Computed values

HSE06 on r2SCAN geometries gives a Zn atom (bonded to 4 O; 2.86 Å from the defect) at an O vacancy (charge 0; the missing O was bonded to 2 In and 1 Ga; nearest metals Ga at 1.7 Å, In at 2.0 Å, In at 2.5 Å, Zn at 2.9 Å and In at 3.0 Å) in amorphous InGaZnO4 (cooled at 270 K/ps) (remark: such values missed their lab check; a learned potential made the glass) a ⁶⁷Zn quadrupolar coupling constant C_Q of 24.5 MHz. BEEF-vdW on rescaled rev-vdW-DF2 geometries gives interstitial N in the subsurface of Si-terminated C54-TiSi2(111) (axes a < b < c, 1.5 N atoms/nm², most stable site up to 2.15 Å deep) (remark: the same calculation in rev-vdW-DF2 missed its lab check on pure metals; the clean surface is partly reconstructed) an absorption energy of N relative to NH3(g) − 3/2 H2(g) (negative = exothermic) of 0.52 eV and an energy difference ΔE with respect to N at the surface adsorption site of 0.78 eV. r2SCAN meta-GGA predicts that B_Ga in wurtzite gallium nitride in P63mc, no. 186 (charge 0, C3v symmetry, local vibrational mode: the highest of 4, 2-fold degenerate) (remark: may lie within the host's longitudinal optical band) has a vibrational frequency in the harmonic approximation of 761 cm-1 and a harmonic wavenumber ν̃ after ¹¹B → ¹⁰B isotope substitution of the defect boron atom of 776 cm-1. HSE06 hybrid DFT gives the C_O-H_i complex in α-quartz silica (defect charge 0, electron spin 1/2, point symmetry ~C1) a total carbon spin population of 0.78 electrons, a total hydrogen spin population of 0.07 electrons, a total oxygen spin population of 0.11 electrons and a total silicon spin population of 0.04 electrons. rev-vdW-DF2 predicts that the reaction Rh(acac)3* → Rh(CH3C(O)CHC(CH2)O)(acac)2* + H* on Rh(111) precovered with 1.3 acac per nm² (1.57 nm² cell, acac: acetylacetonate) (remark: this method missed its lab check on clean surfaces' barriers) has a transition-state energy relative to the adsorbed reactant of 0.39 eV and a transition-state energy relative to that on the clean surface, both referenced to the gas phase of 0.61 eV. binary-encounter-Bethe (BEB) theory on Hartree-Fock orbitals with an ωB97M-V threshold gives gaseous (CF3CO)2O (name: trifluoroacetic anhydride) (remark: not checked against measurements) a peak position of the electron-impact ionization cross section of 121 eV. r2SCAN+rVV10 gives MoO2Cl2 adsorbed on a full inhibitor layer of 1-octanethiol (bound by OctSH + OH* → C8H17S* + H2O; 4.5 per nm²) on OH-terminated amorphous Al2O3 (7.2 OH nm⁻²) (simulation cell cross-section 1.11 nm²) (remark: not checked against measurements; one patch of a glass that a learned potential made; the slab has a lower form) a molecular adsorption energy (negative if bound) of -0.40 eV. r2SCAN+rVV10 gives atomic O adsorbed on amorphous Si3N4 with 4.3 NH2 and 4.3 NH per nm² (coverage 0.86 per nm²) (remark: one small patch, and a learned potential made the glass; the surface is metastable, as it has a lower form; a bond of the surface opens) an energy cost of deforming the surface to its adsorbed geometry of 2.57 eV, an interaction energy of adsorbate and substrate frozen in their adsorbed geometries of -6.05 eV, a non-local dispersion part of the adsorption energy of -0.07 eV, a ZPE change on adsorption of 0.10 eV and a top harmonic vibrational wavenumber of the adsorbate of 929 cm-1. HSE06 hybrid DFT predicts that Ru_i in monoclinic hafnium oxide in P21/c, no. 14 (defect charge -1, electron spin 1/2, point symmetry ~C1) (remark: this charge is never the stable one) has a total hafnium spin population of -0.01 electrons, a total oxygen spin population of 0.17 electrons and a total ruthenium spin population of 0.85 electrons. HSE06 hybrid DFT gives Fe_i in 4H-silicon carbide in P63mc, no. 186 (4H polytype, charge -1, spin 1/2, about C1 symmetry, nucleus: Si with 4 C at 1.88 to 2.00 Å and 1 Fe at 2.22 Å, 2.22 Å from the atom with the most spin) (remark: the isotropic part lacks core polarization) a ²⁹Si principal hyperfine coupling constant (smallest in magnitude) of -1.01 MHz, a ²⁹Si A-tensor principal component of second-largest magnitude of 11.0 MHz and a ²⁹Si principal hyperfine coupling constant of largest magnitude of 11.4 MHz. PBEsol on r2SCAN+rVV10 geometries gives the perovskite phase of SrZrO3 ((111) film, +2% epitaxial strain, P21/c structure, pseudocubic cell with a ≤ b ≤ c) (remark: not checked against measurements) an average strontium Born charge along a of 2.50 e, a bb component of the Born effective charge tensor averaged over Sr sites of 2.50 e, an average c-axis Born charge of strontium of 2.46 e, an average zirconium Born charge along a of 5.95 e, a bb component of the Born effective charge tensor averaged over Zr sites of 5.95 e and an average c-axis Born charge of zirconium of 5.95 e. rev-vdW-DF2 gives loss of one H atom from adsorbed SiH4 to the surface, forming SiH3* and H*, on Si-terminated Mo3Si(110) a TS Si···H distance (bond cleavage) of 2.41 Å, a magnitude of the imaginary frequency at the transition state in the rigid-slab approximation of 313 cm-1, a net QTAIM charge on the adsorbate in the transition state of -0.52 e and a ZPE correction to the forward barrier of -0.08 eV. RPBE predicts that N solute at the (10-12)[1-210] symmetrical tilt grain boundary in hcp Ru (0.69 nm² per solute atom) (remark: only its sign in r2SCAN was checked against measurements) has a change in ideal work of separation per segregant atom, Rice-Wang thermodynamic model, segregant remaining at its as-fractured site (negative if embrittling) of -1.37 eV. harmonic transition-state theory on r2SCAN+rVV10//rev-vdW-DF2 gives the conversion of Al(CH3CH(CH2)CH3)(acac)* to Al(acac)* plus CH3CH(CH2)CH3* on an IrAl(110) slab with a mixed Al/Ir top layer (acac: acetylacetonate) (remark: the same calculation in rev-vdW-DF2 missed its lab check on barriers) a log10 of the forward rate coefficient in s⁻¹ at 200 °C of 3.7, a log10 of the forward rate coefficient in s⁻¹ at 300 °C of 5.7, a log10 of the forward rate coefficient in s⁻¹ at 400 °C of 7.1 and a log₁₀(k_−1/s⁻¹), reverse step, per site with θ = 1 for each reacting adsorbate, T = 300 °C of 4.8. r2SCAN+rVV10//rev-vdW-DF2 gives CH3CO* dissociation into CH3* and CO* on Mo(321) (remark: not checked against measurements) a reaction energy for separately adsorbed reactants and products of -0.48 eV. r2SCAN+rVV10 predicts that the 180° domain wall on (100) in polar orthorhombic (Pca21) Hf0.5Zr0.5O2 (with the tetragonal pattern kept and the polar layers in register, cations ordered in planes that alternate along c, at +2% biaxial strain across the polar axis) (remark: not checked against measurements) has a difference in polarization between the two sides of the wall, O staying in its cation tetrahedron of 92.3 μC/cm² and an expansion normal to the domain wall of 6 pm. LDA on r2SCAN geometries predicts that slip by 1/2[1-10] on (111) in AlSb in F-43m (in the shuffle set) (remark: not checked against measurements) has an unstable stacking-fault energy, also relaxed sideways of 760 mJ/m². ωB97M-V//r2SCAN+rVV10 gives the reaction SiH2CH3* + H* → SiH2* + CH4(g) (elimination from an adsorbed fragment; the group's CH3 leaves with the other site's H) at neighbouring atoms of two dimers in one row (Si-SiH2CH3 and Si-H) on Si(001)-(2×1):H surface, apart from the reacting sites (periodic surface cell, 2.36 nm²) (remark: not checked against measurements) a reaction energy to the separated products at the best site found of 1.16 eV. ωB97X-D3(BJ) gives gaseous InMe2(SH)⁺ (doublet, cation of: dimethyl(sulfanyl)indium) a center–ligand internuclear distance R(In–C) of 2.096 Å, an internuclear separation R(In–S) of 2.762 Å, a θ_C-In-C of 163 degrees and an angle C-In-S of 98 degrees. GGA-PBEsol gives a 3-atom Cu cluster on a free monolayer of MoS2, with one top S in 16 missing (lowest form found, unreacted with the surface) (remark: the same calculation in r2SCAN+rVV10 missed its lab check; each separated part has a vacancy of its own) an Eb/n relative to isolated adatoms (positive = attractive) of -0.27 eV and an energy cost of splitting off one atom as an isolated adatom of -0.08 eV. r2SCAN+rVV10 predicts that a full inhibitor layer of butylsilane (bound by SiH3(nBu) → SiC4H11* + ½ H2) on bare W(110) (1.48 nm² cell, 4.7 molecules per nm²) (remark: a denser layer of further products may form) has a surface work function of 3.40 eV. LAK on r2SCAN geometries predicts that the 3C polytype of SiC (F-43m) with tellurium substituting for 6.25% of the silicon at a dopant density of 3.0×10²¹ cm⁻³ (periodic dopants in charge state q = 0, undoped lattice parameters from r2SCAN, w/o SOC) (remark: not checked against measurements; the Fermi level is uncertain) has a Fermi level position above the CBM of 1.312 eV. r2SCAN+rVV10 with HSE06 band edges + a hydrogenic model with r2SCAN's band mass predicts that As_S in tungstenite (tungsten disulfide) in P63/mmc, no. 194 (remark: this method missed its lab check) has a (-1/0) CTL above the VBM of 0.09 eV and a (-1/0) CTL below the CBM of 1.49 eV. r2SCAN + Landauer transport predicts that the fcc Cu(111)/NaCl-type TiN(001) (2 atomic layers)/fcc Cu(111) stack (lowest layer named first, shared in-plane supercell holding 5:3:5 surface cells, peak strain 2.3%, angle between close-packed rows across the lower interface 14°, across the upper 14°, metal on both sides oriented alike) (remark: this method missed its lab check on sharp joins of pure metals; an idealized interface) has an area-specific resistance of 1.26 fΩ m², a mean electron reflectivity of 58.4 % and a Landauer conductance per unit area of 0.4651 ×10¹⁵ S/m².